{"compound": "loss of one H atom from adsorbed CF₃CHO to the Ir(211) surface, leaving CF₃CO* and H*", "method": "optB88-vdW//rev-vdW-DF2", "remark": "not checked against measurements", "reaction energy E_rxn, non-interacting separate adsorbates [eV]": -0.49}
{"compound": "reaction SiH* → H* + Si* on Si-terminated NiSi₂(111)", "method": "rev-vdW-DF2", "remark": "not checked against measurements", "reaction energy E_rxn, non-interacting separate adsorbates [eV]": -0.28}
{"compound": "breakdown of CH₃CC already adsorbed on ruthenium (0001) into CH₃C* and adsorbed C", "method": "optB88-vdW//rev-vdW-DF2", "remark": "not checked against measurements", "reaction energy E_rxn, non-interacting separate adsorbates [eV]": -0.35}
{"compound": "reaction HCOOH* + Cl* → HCOO* + HCl* on the Mo(321) surface", "method": "r2SCAN+rVV10//rev-vdW-DF2", "remark": "not checked against measurements", "reaction energy E_rxn, non-interacting separate adsorbates [eV]": 1.51}
{"compound": "Ir(CH₂CHCH₂)₂(CH₂CCH₂)* → Ir(CH₂CHCH₂)₂* + CH₂CCH₂* reaction on silicon-terminated IrSi(011) (axes b < a < c)", "method": "RPBE//rev-vdW-DF2", "remark": "this method puts whole depositions too far uphill", "reaction energy E_rxn, non-interacting separate adsorbates [eV]": -0.11}
{"compound": "CH₂CCCCH₂(ads) → CH₂CCCCH(ads) + H(ads) on CoSi₂(110) with mixed Co/Si termination", "method": "r2SCAN+rVV10//rev-vdW-DF2", "remark": "not checked against measurements", "reaction energy E_rxn, non-interacting separate adsorbates [eV]": 0.01}
{"compound": "Si(100)-(2×1):H with one H per dimer atom", "system": "reaction BuPO3H2 → O2P(OH)Bu* + H* (by O-H scission, opening one of the surface's Si-Si bonds; BuPO3H2 = butylphosphonic acid), 1.18 nm² cell", "method": "rev-vdW-DF2//r2SCAN+rVV10", "remark": "not checked against measurements", "reaction energy to the adsorbed products, relative to the separated reactants [eV]": -1.05}
{"compound": "loss of one H atom from adsorbed Rh(CH₂CHCH₂) to the Rh(211) surface, leaving Rh(CH₂CHCH)* and H*", "method": "r2SCAN+rVV10//rev-vdW-DF2", "remark": "this method puts whole depositions too far uphill; the slab's lower magnetic state isn't used", "reaction energy E_rxn, non-interacting separate adsorbates [eV]": -0.09}
{"compound": "dissociation of adsorbed CH₃CH₂CH₂CH₂ into CH₃CH₂CH₂CH* and H* on Al-terminated θ-CuAl₂(001)", "method": "rev-vdW-DF2", "remark": "not checked against measurements", "reaction energy E_rxn, non-interacting separate adsorbates [eV]": 0.03}
{"compound": "hydrogenated amorphous silicon carbide (SiC:H) with 42% H (modelled as Si40C44H60)", "system": "reaction Si-Si + HF → Si-F + H-Si of one molecule with one Si-Si bond, at one 2.21 Å bond picked as typical, with the attacked Si bonded to 1 H, 2 C and 1 Si, and the leaving Si to 3 C and 1 Si at angles of 88°, 100° and 115° to the bond", "method": "r2SCAN+rVV10", "remark": "this method missed its lab check on reaction energies; the glass is a bond-switching model; other bonds change too; the attacked bond doesn't fully break", "net reaction energy E_rxn (reference: molecule in vacuum and empty glass matrix, negative values favorable) [eV]": -0.13}
{"compound": "β-Si₃N₄(0001) (NH₂: 6.0 nm⁻², NH: 6.0 nm⁻²)", "system": "etch step (*N)2(*NH)Zr(NH2) + HF(g) → (*N)2(*NH)ZrF + NH3(g) (HF replacing NH2; Zr in place of the reacting Si atom; the site also has a dative bond to *NH), 1.50 nm² cell", "method": "rev-vdW-DF2//r2SCAN+rVV10", "remark": "not checked against measurements", "E(separated products) − E(separated reactants) [eV]": -1.38, "adsorbed product complex energy with respect to the isolated reactants [eV]": -1.79, "desorption energy E_des of the volatile product [eV]": 0.42}
{"compound": "the reaction Al(N(CH3)2)(C2H5)* → Al(C2H5)* + N(CH3)2* on Al-terminated Al3Ti(110)", "method": "rev-vdW-DF2", "remark": "this method puts whole depositions too far uphill", "reaction energy E_rxn, non-interacting separate adsorbates [eV]": 0.25}
{"compound": "methyl-terminated amorphous SiO₂ with residual OH (2.8 Si-CH₃ and 1.4 OH per nm²), a model of SiOCH", "system": "reaction O-H* + RuCpEt(CO)2 → O-Ru(C5H5)(CO)2* + C2H6 (RuCpEt(CO)2 = dicarbonyl(cyclopentadienyl)(ethyl)ruthenium) at a full inhibitor layer of bis(dimethylamino)dimethylsilane (bound by SiMe2(NMe2)2 + H* → SiC4H12N* + C2H7N; 0.7 per nm²), 1.45 nm² cell", "method": "optB88-vdW//r2SCAN+rVV10", "remark": "not checked against measurements; one patch of a glass that a learned potential made; the slab may have a lower form", "reaction energy to the adsorbed products, relative to the separated reactants [eV]": -0.52}
{"compound": "the reaction Al(CH3CH(CH2)CH3)2Cl* → Al(CH3CH(CH2)CH3)Cl* + CH3CH(CH2)CH3* on Al-terminated RuAl(100)", "method": "RPBE//rev-vdW-DF2", "remark": "this method puts whole depositions too far uphill", "reaction energy E_rxn, non-interacting separate adsorbates [eV]": 0.00}
{"compound": "the reaction SiH2Br* → SiH2* + Br* on Si-terminated C49-TiSi2(021) (axes a < c < b)", "method": "r2SCAN+rVV10//rev-vdW-DF2", "remark": "not checked against measurements", "reaction energy E_rxn, non-interacting separate adsorbates [eV]": -0.54}
{"compound": "elementary step cyclo[C(CH₂CH₃)(SiI₃)CHCHCHCH]* ⟶ cyclo[C(CH₂CH₃)(SiI₂)CHCHCHCH]* + I* on the Ru/Si-terminated (110) facet of RuSi in the CsCl structure", "method": "RPBE//rev-vdW-DF2", "remark": "not checked against measurements", "reaction energy E_rxn, non-interacting separate adsorbates [eV]": -1.44}
{"compound": "amorphous HfO₂ surface with an OH density of 6.7 nm⁻²", "system": "reaction O-H* + MoCl5 → O-MoCl4* + HCl at a full inhibitor layer of aniline (bound by aniline + OH* → C6H6N* + H2O; 4.2 per nm²), less one molecule per cell,, 1.19 nm² cell", "method": "rev-vdW-DF2//r2SCAN+rVV10", "remark": "not checked against measurements; its electronic state is in doubt; one patch of a glass that a learned potential made; other bonds change too", "reaction energy to the adsorbed products, relative to the separated reactants [eV]": -0.84}
{"compound": "AlI* and CH₃CH(CH₂)CH₃* formation from Al(CH₃CH(CH₂)CH₃)I* on the Al₃Sc(111) surface terminated by aluminum and scandium", "method": "RPBE//rev-vdW-DF2", "remark": "this method puts whole depositions too far uphill", "reaction energy E_rxn, non-interacting separate adsorbates [eV]": 0.42}
{"compound": "loss of one H atom from adsorbed CH₃CH(CH₃)NC(CH₃)NC(CH₂)CH₂ to the Cu(111) surface, leaving CH₃CH(CH₂)NC(CH₃)NC(CH₂)CH₂* and H*", "method": "r2SCAN+rVV10//rev-vdW-DF2", "remark": "not checked against measurements", "reaction energy E_rxn, non-interacting separate adsorbates [eV]": 0.64}
{"compound": "TiNCl₂(ads) → TiNCl(ads) + Cl(ads) on TiN(100) with mixed N/Ti termination", "method": "RPBE//rev-vdW-DF2", "remark": "this method puts whole depositions too far uphill", "reaction energy E_rxn, non-interacting separate adsorbates [eV]": 1.03}
{"compound": "NH₃* + O* → NH₂* + OH* step on the (110) surface of IrAl with mixed Al/Ir termination", "method": "r2SCAN+rVV10//rev-vdW-DF2", "remark": "not checked against measurements", "reaction energy E_rxn, non-interacting separate adsorbates [eV]": 0.19}
{"compound": "the reaction Co(CH3C(O)CHC(CH2)O)* → Co* + CH3C(O)CHC(CH2)O* on Co(0001)", "method": "optB88-vdW//rev-vdW-DF2", "remark": "this method puts whole depositions too far uphill", "reaction energy E_rxn, non-interacting separate adsorbates [eV]": 0.34}
{"compound": "surface reaction SiFN(CH₃)₂* → SiN(CH₃)₂* + F* on the Si-terminated PtSi(011) surface (axes b < a < c)", "method": "rev-vdW-DF2", "remark": "not checked against measurements", "reaction energy E_rxn, non-interacting separate adsorbates [eV]": -0.14}
{"compound": "reaction Al(N(CH3)2)(C2H5)2* → Al(N(CH3)2)(C2H5)* + C2H5* on Al-terminated Al3Ta(110)", "method": "optB88-vdW//rev-vdW-DF2", "remark": "this method puts whole depositions too far uphill", "reaction energy E_rxn, non-interacting separate adsorbates [eV]": 0.05}
{"compound": "elementary reaction TaNI₄* + H* → TaNI₃* + HI* on ε-TaN(10-11) with N termination", "method": "RPBE//rev-vdW-DF2", "remark": "this method puts whole depositions too far uphill", "reaction energy E_rxn, non-interacting separate adsorbates [eV]": 1.29}
{"compound": "reaction N2* → 2 N* on Ni/Si-terminated NiSi(010) (axes b < a < c)", "method": "rev-vdW-DF2", "remark": "not checked against measurements", "reaction energy E_rxn, non-interacting separate adsorbates [eV]": -1.74}
{"compound": "bare W(110) surface", "system": "reaction Hf(MeCp)2Me(OMe) → Hf(MeCp)2(OMe)* + Me* (Hf(MeCp)2Me(OMe) = methoxo(methyl)bis(methylcyclopentadienyl)hafnium) at a full inhibitor layer of (dimethylamino)trimethylsilane (bound by SiMe3(NMe2) → SiC5H14N* + ½ H2; 2.0 per nm²), less one molecule per cell,, 1.48 nm² cell", "method": "rev-vdW-DF2//r2SCAN+rVV10", "remark": "not checked against measurements", "reaction energy to the adsorbed products, relative to the separated reactants [eV]": -1.67}
{"compound": "the reaction cyclo[CH2CH2CH2CHCHCH]* → chd* + H* on Mo/N-terminated β-Mo2N(001)", "system": "chd: 1,3-cyclohexadiene", "method": "r2SCAN+rVV10//rev-vdW-DF2", "remark": "not checked against measurements", "reaction energy E_rxn, non-interacting separate adsorbates [eV]": -0.25}